- junction between InP and In0.9375Ga0.0625As0.3125P0.6875, (001) orientation, at the in-plane lattice constant of InP: HSE06 with spin–orbit coupling conduction-band edge of the second layer above that of the first layer -0.144 eV, valence-band edge of the first layer above that of the second layer -0.202 eV, theoretical energy gap of the first layer 1.384 eV, theoretical energy gap of the second layer 1.038 eV
- junction between ZnS0.875Te0.125 and Hg0.125Zn0.875S, (001) orientation, at the in-plane lattice constant of ZnS0.875Te0.125: HSE06 with spin–orbit coupling conduction-band edge of the second layer above that of the first layer -0.310 eV, valence-band edge of the first layer above that of the second layer 0.431 eV, theoretical energy gap of the first layer 2.626 eV, theoretical energy gap of the second layer 2.746 eV
- junction between AlAs0.6875Sb0.3125 and Zn0.4375Mg0.5625Se, (110) orientation, at the in-plane lattice constant of InP: HSE06 with spin–orbit coupling (remark: this method failed a lab check: barrier for electrons) conduction-band edge of the second layer above that of the first layer -0.312 eV
- SrHfO3/KTaO3 on KTaO3(001): a dielectric-dependent hybrid with spin–orbit coupling (remark: this method failed a lab check: barrier for electrons) conduction-band edge of the second layer above that of the first layer -2.366 eV
- junction between In0.8125Ga0.1875P and In0.75Al0.25P, (001) orientation, at the in-plane lattice constant of InP: HSE06 with spin–orbit coupling conduction-band edge of the second layer above that of the first layer 0.274 eV, valence-band edge of the first layer above that of the second layer 0.116 eV, theoretical energy gap of the first layer 1.368 eV, theoretical energy gap of the second layer 1.759 eV
- junction between Mg0.1875Zn0.8125O and ZnO, (10−10) orientation, at the in-plane lattice constant of ZnO: HSE06 with spin–orbit coupling conduction-band edge of the second layer above that of the first layer -0.232 eV, theoretical energy gap of the first layer 2.844 eV, theoretical energy gap of the second layer 2.471 eV
- junction between LaAlO3 and BiAlO3, (001) orientation, at the in-plane lattice constant of LaAlO3: a dielectric-dependent hybrid with spin–orbit coupling (remark: this method failed a lab check: barrier for electrons) conduction-band edge of the second layer above that of the first layer -1.765 eV
- junction between AlP0.875Sb0.125 and MgS0.875Te0.125, (110) orientation, at the in-plane lattice constant of GaAs: HSE06 with spin–orbit coupling (remark: this method failed a lab check: barrier for electrons) conduction-band edge of the second layer above that of the first layer 0.411 eV
- junction between CdS0.5Se0.5 and Hg0.3125Cd0.6875S0.625Se0.375, (001) orientation, at the in-plane lattice constant of GaSb: HSE06 with spin–orbit coupling conduction-band edge of the second layer above that of the first layer -0.385 eV, valence-band edge of the first layer above that of the second layer -0.138 eV, theoretical energy gap of the first layer 1.612 eV, theoretical energy gap of the second layer 1.089 eV
- junction between In0.5Al0.5As and GaAs0.5Sb0.5, (001) orientation, at the in-plane lattice constant of InP: HSE06 with spin–orbit coupling conduction-band edge of the second layer above that of the first layer -0.022 eV, valence-band edge of the first layer above that of the second layer -0.667 eV, theoretical energy gap of the first layer 1.429 eV, theoretical energy gap of the second layer 0.741 eV
- In0.5Ga0.5P/AlAs0.8125P0.1875 on GaAs(001): HSE06 with spin–orbit coupling conduction-band edge of the second layer above that of the first layer -0.133 eV, valence-band edge of the first layer above that of the second layer 0.153 eV, theoretical energy gap of the first layer 1.940 eV, theoretical energy gap of the second layer 1.959 eV
- junction between KTa0.25Sb0.75O3 and LaAl0.25In0.75O3, (001) orientation, at the in-plane lattice constant of LaAl0.25In0.75O3: a dielectric-dependent hybrid with spin–orbit coupling (remark: this method failed a lab check: barrier for electrons) conduction-band edge of the second layer above that of the first layer 3.195 eV